Simulation summary

With r2SCAN+rVV10, we obtain for monoclinic LuYI3Cl3 (C2, no. 5) a formation enthalpy of -2.06 eV atom⁻¹.
Calculations on triclinic CaCO3 (P-1, no. 2) with r2SCAN+rVV10 yield a formation enthalpy of -2.47 eV atom⁻¹. Experimentally, CaCO3 (R-3c) has a formation enthalpy of -288.4 kcal/mol (298 K).
With r2SCAN+rVV10, we obtain for CrVO2F (Cc) a formation enthalpy of -2.46 eV atom⁻¹.
Calculations on orthorhombic CaVO3 (Pnma, no. 62) with r2SCAN yield a formation enthalpy of -3.02 eV atom⁻¹.
Calculations on cubic HgAl2O4 (Fd-3m, no. 227) with PBE yield a formation enthalpy of -2.12 eV atom⁻¹.
With r2SCAN, we obtain for cubic MnSe (Pa-3, no. 205) a formation enthalpy of -0.85 eV atom⁻¹. In the lab, MnSe (Fm-3m) shows a formation enthalpy of -37 kcal/mol (298 K).
Calculations on tetragonal K2HfI6 (I4/m, no. 87) with r2SCAN+rVV10 yield a formation enthalpy of -1.34 eV atom⁻¹.
Calculations on hexagonal K3Zr2Cl9 (P63/m, no. 176) with HSEsol yield a formation enthalpy of -2.05 eV atom⁻¹.
Calculations on monoclinic MnCrGeO6 (Pm, no. 6) with r2SCAN+U yield a formation enthalpy of -1.94 eV atom⁻¹.
Calculations on CdCr2S4 thiospinel with PBE yield a formation enthalpy of -0.72 eV atom⁻¹.
Calculations on tetragonal Ba2Sc2O5 (P4/nmm, no. 129) with r2SCAN yield a formation enthalpy of -3.42 eV atom⁻¹.
With r2SCAN, we obtain for hexagonal MgPo (P63mc, no. 186) a formation enthalpy of -0.78 eV atom⁻¹.
With r2SCAN+U, we obtain for triclinic AgVF7 (P-1, no. 2) a formation enthalpy of -2.29 eV atom⁻¹.
Calculations on orthorhombic Cs2TlSrBr5 (Cmc21, no. 36) with r2SCAN+rVV10 yield a formation enthalpy of -1.90 eV atom⁻¹.
With r2SCAN+rVV10, we obtain for fergusonite YNbO4 a formation enthalpy of -3.52 eV atom⁻¹.
With HSEsol, we obtain for tetragonal CaMgTe2 (I-42d, no. 122) a formation enthalpy of -1.27 eV atom⁻¹.
With r2SCAN, we obtain for trigonal V2Re (P-3m1, no. 164) a formation enthalpy of -0.37 eV atom⁻¹.
With r2SCAN, we obtain for cubic YRh6SnB2 (Fm-3m, no. 225) a formation enthalpy of -0.61 eV atom⁻¹.
With r2SCAN, we obtain for hexagonal GdCoNi3B (P6/mmm, no. 191) a formation enthalpy of -0.35 eV atom⁻¹.
With r2SCAN+D4, we obtain for monoclinic SOBr2 (P21/c, no. 14) a formation enthalpy of -0.43 eV atom⁻¹.
Calculations on hexagonal ZrV2B6 (P6/mmm, no. 191) with r2SCAN yield a formation enthalpy of -0.83 eV atom⁻¹.
Calculations on cubic CsRbPa2Se6 (Fm-3m, no. 225) with r2SCAN yield a formation enthalpy of -1.64 eV atom⁻¹.
Calculations on SrPtO3 (P63/mmc) with HSE06 yield a formation enthalpy of -1.46 eV atom⁻¹.
Calculations on tetragonal KNi5BeAs2 (P4/mmm, no. 123) with r2SCAN yield a formation enthalpy of -0.31 eV atom⁻¹.